DFT results

When TiMnPtAl (F-43m) is calculated with r2SCAN+SOC, the harmonic mean of the directional hole effective masses is 0.569 m_e.
We ran mBJ on Be2Cd3SSe4 (I-4m2) (-1.5% biaxial strain in the (001) plane) (remark: doubtful) and found that its harmonic mean of the directional hole effective masses is 0.496 m_e.
When nickel chlorostannate (R-3) is calculated with r²SCAN (remark: doubtful), the harmonic mean of the directional hole effective masses is 4.695 m_e.
We ran GGA-PBEsol on Mg2BeCd3Te6 (P3m1) (-1% biaxial strain in the (0001) plane) and found that its harmonic mean of the directional hole effective masses is 0.273 m_e, its strain-induced change in total energy is 1.504 meV per atom and its average of the two in-plane principal stresses (tension taken as positive) is -0.697 GPa.
We ran r²SCAN on CdBiAsO5 (P-1) (+3% biaxial strain in the (001) plane) (remark: doubtful) and found that its harmonic mean of the directional hole effective masses is 2.741 m_e.
We ran LDA on C16H11N3 (P-1) (remark: doubtful) and found that its harmonic mean of the directional hole effective masses is 2.725 m_e.
When Mg2CuAs2O8 (P-1) is calculated with GGA-PBEsol (remark: doubtful), the harmonic mean of the directional hole effective masses is 3.559 m_e.
When RhSeBr (P3m1) is calculated with rev-vdW-DF2 (remark: doubtful), the harmonic mean of the directional hole effective masses is 1.013 m_e.